Computed values

formula	system	method	remark	BH [GPa]	polycrystalline shear modulus in the Hill approximation [GPa]
polar o-HfO2 (Pca21) with 12.5% Al on the cation sublattice in adjacent-site clusters and 3.12% compensating vacancies on the O sublattice	Hf28Al4O62 periodic cell, no epitaxial constraint, relaxed lattice	LDA	not checked against measurements	202	99
Ca-doped polar orthorhombic (Pca2_1) ZrO2 with Ca on 3.12% of cation sites, compensating vacancies on 1.56% and uncompensated vacancies on 3.12% of the O sites	zero external stress, random alloy modelled by one Zr31CaO61 SQS	PBEsol	not checked against measurements	197	91
polar orthorhombic (Pca21) HfO2 with Y on 6.25% of the cation sites, compensating vacancies on 1.56% of the O sites and uncompensated vacancies on 1.56% of the O sites	stress-free, one quasi-random Hf30Y2O62 cell	r²SCAN	not checked against measurements	210	106
Si-doped o-ZrO2 (Pca2₁) at 6.25% of the cation sites, with the dopants layered in successive adjacent cation planes perpendicular to b	Zr30Si2O64 periodic cell, no epitaxial constraint, relaxed lattice	r2SCAN+rVV10	not checked against measurements	197	90
polar o-ZrO2 with 18.8% of the cations replaced by Gd and 4.69% of the O sites left vacant as compensation	zero external stress, random alloy modelled by one Zr26Gd6O61 SQS	r²SCAN	not checked against measurements; the polar phase is strongly distorted; a more distorted form of the stress-free polar phase is lower	187	78
polar orthorhombic (Pca21) ZrO2 with Ba on 3.12% of the cation sites and Nb on 6.25% of the cation sites	stress-free, one quasi-random Zr29Nb2BaO64 cell	r²SCAN	not checked against measurements	182	97
lanthanum and titanium co-doped monoclinic ZrO2 (P21/c) on 12.5% and 6.25% of cation sites respectively, with 3.12% of O sites vacant for charge compensation	zero external stress, random alloy modelled by one Zr26La4Ti2O62 SQS	r2SCAN+rVV10	not checked against measurements	178	77
Zr-doped o-HfO2 (Pca2₁) at 25% of the cation sites, with the dopants layered in successive adjacent cation planes perpendicular to b	Hf24Zr8O64 periodic cell, no epitaxial constraint, relaxed lattice	LDA	not checked against measurements	236	118
polar o-Hf0.5Zr0.5O2 with 6.25% of the cations replaced by Mn and 3.12% of the O sites left vacant as compensation	zero external stress, random alloy modelled by one Hf15Zr15Mn2O62 SQS	r²SCAN	not checked against measurements	201	98
Pca2₁ Hf0.5Zr0.5O2 with 6.25% Si on the cation sites	zero external stress, random alloy modelled by one Hf15Zr15Si2O64 SQS	r2SCAN+rVV10	not checked against measurements; uncertain, as one strain is very soft	188	77
polar o-HfO2 with 6.25% of the cations replaced by Ba and 3.12% of the O sites left vacant as compensation	zero external stress, random alloy modelled by one Hf30Ba2O62 SQS	HSE06	not checked against measurements	182	98
P21/c ZrO2 co-doped with 3.12% Sc on the cation sublattice and 1.56% F on the anion sublattice	zero external stress, random alloy modelled by one Zr31ScO63F SQS	r2SCAN+rVV10	not checked against measurements	173	92
polar orthorhombic (Pca21) HfO2 with Sn on 3.12% of the cation sites	stress-free, one quasi-random Hf31SnO64 cell	LDA	not checked against measurements	235	120
polar Pca2₁ phase of ZrO2 with 12.5 cat.% Nb and N on 6.25% of anion sites	zero external stress, random alloy modelled by one Zr28Nb4O60N4 SQS	HSE06	not checked against measurements	204	108
Hf0.5Zr0.5O2 (polar orthorhombic, No. 29) doped with Gd and Ta on 12.5% and 12.5% of the cation sites respectively	zero external stress, random alloy modelled by one Hf12Zr12Gd4Ta4O64 SQS	r²SCAN	not checked against measurements	184	99
polar orthorhombic (Pca21) ZrO2 with Al on 6.25% of the cation sites, Ce on 3.12% of the cation sites and compensating vacancies on 1.56% of the O sites	stress-free, one quasi-random Zr29Al2CeO63 cell	r²SCAN	not checked against measurements	193	89
polar o-Hf0.75Zr0.25O2 with 12.5% of the cations replaced by Al and 3.12% of the O sites left vacant as compensation	zero external stress, random alloy modelled by one Hf21Zr7Al4O62 SQS	PBEsol	not checked against measurements; uncertain, as one strain is very soft	166	80
monoclinic (P21/c) ZrO2 with Al on 9.38% of the cation sites and V on 9.38% of the cation sites	stress-free, one quasi-random Zr26Al3V3O64 cell	r2SCAN+rVV10	not checked against measurements	190	80
polar o-Hf0.5Zr0.5O2 with 12.5% of the cations replaced by Dy and 3.12% of the O sites left vacant as compensation	zero external stress, random alloy modelled by one Hf14Zr14Dy4O62 SQS	r2SCAN+rVV10	not checked against measurements	210	91
polar orthorhombic (Pca21) Hf0.5Zr0.5O2 with Sr on 6.25% of the cation sites and compensating vacancies on 3.12% of the O sites	stress-free, one quasi-random Hf15Zr15Sr2O62 cell	HSE06	not checked against measurements	193	96
polar orthorhombic (space group No. 29) ZrO2 co-substituted with Gd (3.12% of cation sites) and Ga (3.12% of cation sites) plus compensating O-site vacancies (1.56% of O sites)	zero external stress, random alloy modelled by one Zr30GdGaO63 SQS	PBEsol	not checked against measurements	202	91
Sn-doped polar orthorhombic (Pca2_1) ZrO2 with Sn on 3.12% of the cation sites and uncompensated vacancies on 3.12% of the O sites	zero external stress, random alloy modelled by one Zr31SnO62 SQS	HSE06	not checked against measurements	188	99
polar orthorhombic (Pca21) HfO2 with Lu on 12.5% of the cation sites and compensating vacancies on 3.12% of the O sites	stress-free, one quasi-random Hf28Lu4O62 cell	r²SCAN	not checked against measurements	210	96
polar o-Hf0.5Zr0.5O2 with 6.25% of the cations replaced by Be and 3.12% of the O sites left vacant as compensation	zero external stress, random alloy modelled by one Hf15Zr15Be2O62 SQS	LDA	not checked against measurements	215	93